Computed values

(010) GdNiGa2 surface (Cmcm); DFT-r2SCAN (remark: on (010), with the saddle 0.18 eV below the gas); kinetic barrier to dissociative adsorption of NH3 gas with the r2SCAN meta-GGA 0.00 eV
HfCo3 (Pm-3m), (111) surface; DFT-r2SCAN (remark: on (111), with the saddle 0.45 eV below the gas); kinetic barrier to dissociative adsorption of NH3 gas with the r2SCAN meta-GGA 0.00 eV
(10-10) InTi4N3 surface (P63/mmc); DFT-r2SCAN (remark: on (10−10), with the saddle 0.03 eV below the gas); kinetic barrier to dissociative adsorption of NH3 gas with the r2SCAN meta-GGA 0.00 eV
(111) Zr6Cu7Zn16 surface (Fm-3m); DFT-r2SCAN (remark: on the ZrZn side of (111), with the saddle 0.56 eV below the gas); kinetic barrier to dissociative adsorption of NH3 gas with the r2SCAN meta-GGA 0.00 eV
(102) CaAg6Ga2 surface (P4/mmm); DFT-r2SCAN (remark: on (102), N nearest to Ca and Ga, H to Ga); kinetic barrier to dissociative adsorption of NH3 gas with the r2SCAN meta-GGA 0.58 eV; r2SCAN activation energy for dissociation of adsorbed NH3 1.45 eV; transition-state (TS) energy for NH3 splitting at the r2SCAN level 0.581 eV
(102) MgGa2SiAs4 surface (I-42m); DFT-r2SCAN (remark: on (102), with the saddle 0.41 eV below the gas); kinetic barrier to dissociative adsorption of NH3 gas with the r2SCAN meta-GGA 0.00 eV
(013) Sc2SbS surface (Pnma); DFT-r2SCAN (remark: on (013), with the saddle 0.24 eV below the gas); kinetic barrier to dissociative adsorption of NH3 gas with the r2SCAN meta-GGA 0.00 eV
(10-12) ThHg2 surface (P63/mmc); DFT-r2SCAN (remark: on (10−12), with the saddle 0.26 eV below the gas); kinetic barrier to dissociative adsorption of NH3 gas with the r2SCAN meta-GGA 0.00 eV
(130) Sc7SbS5 surface (Cmcm); DFT-r2SCAN (remark: on (130), with the saddle 0.47 eV below the gas); kinetic barrier to dissociative adsorption of NH3 gas with the r2SCAN meta-GGA 0.00 eV
(110) Ho5ZnIn4 surface (P4/mmm); DFT-r2SCAN (remark: on (110), with the saddle 0.09 eV below the gas); kinetic barrier to dissociative adsorption of NH3 gas with the r2SCAN meta-GGA 0.00 eV
(011) Sc3Mn2Ga6 surface (Pnma); DFT-r2SCAN (remark: on the Sc side of (011), with the saddle 0.44 eV below the gas); kinetic barrier to dissociative adsorption of NH3 gas with the r2SCAN meta-GGA 0.00 eV
(131) LaCoGe2 surface (Cmcm); DFT-r2SCAN (remark: on (131), with the saddle 0.10 eV below the gas); kinetic barrier to dissociative adsorption of NH3 gas with the r2SCAN meta-GGA 0.00 eV
(010) Ti8CN3 surface (Cmmm); DFT-r2SCAN (remark: on (010), with the saddle 0.85 eV below the gas); kinetic barrier to dissociative adsorption of NH3 gas with the r2SCAN meta-GGA 0.00 eV
(103) DyMn2Si2 surface (I4/mmm); DFT-r2SCAN (remark: on (103), N next to Dy and Mn, H to Dy and Si); kinetic barrier to dissociative adsorption of NH3 gas with the r2SCAN meta-GGA 0.33 eV; r2SCAN activation energy for dissociation of adsorbed NH3 1.30 eV; transition-state (TS) energy for NH3 splitting at the r2SCAN level 0.328 eV; r²SCAN co-adsorption energy of adjacent NH3 fragments -0.95 eV
(121) Hf3Ni4Ge4 surface (Immm); DFT-r2SCAN (remark: on (121), with the saddle 0.61 eV below the gas); kinetic barrier to dissociative adsorption of NH3 gas with the r2SCAN meta-GGA 0.00 eV
Ta2AlC MAX phase (P63/mmc), (0001) surface; DFT-r2SCAN (remark: on the Ta side of (0001), with the saddle 0.34 eV below the gas); kinetic barrier to dissociative adsorption of NH3 gas with the r2SCAN meta-GGA 0.00 eV
(510) TiTa2Nb2 surface (C2/m); DFT-r2SCAN (remark: on (510), with the saddle 0.63 eV below the gas); kinetic barrier to dissociative adsorption of NH3 gas with the r2SCAN meta-GGA 0.00 eV
Ta3Al (Pm-3n), (211) surface; DFT-r2SCAN (remark: on (211), with the saddle 0.72 eV below the gas); kinetic barrier to dissociative adsorption of NH3 gas with the r2SCAN meta-GGA 0.00 eV
(100) V6GaSn surface (Pm-3); DFT-r2SCAN (remark: on the V2Sn side of (100), with the saddle 0.53 eV below the gas); kinetic barrier to dissociative adsorption of NH3 gas with the r2SCAN meta-GGA 0.00 eV
(104) Th4SbTe3 surface (P4/mmm); DFT-r2SCAN (remark: on (104), with the saddle 0.39 eV below the gas); kinetic barrier to dissociative adsorption of NH3 gas with the r2SCAN meta-GGA 0.00 eV
(131) ZnSc6S4 surface (C2/m); DFT-r2SCAN (remark: on (131), with the saddle 0.14 eV below the gas); kinetic barrier to dissociative adsorption of NH3 gas with the r2SCAN meta-GGA 0.00 eV
(113) Mn2FeAl3 surface (P4/mmm); DFT-r2SCAN (remark: on (113), N next to Mn, H to Al and Fe); kinetic barrier to dissociative adsorption of NH3 gas with the r2SCAN meta-GGA 0.21 eV; r2SCAN activation energy for dissociation of adsorbed NH3 1.30 eV; transition-state (TS) energy for NH3 splitting at the r2SCAN level 0.207 eV